Ba6AuBi2I3 (C2/m, no. 12) by r2SCAN+rVV10 => net magnetization 0.00 μB/atom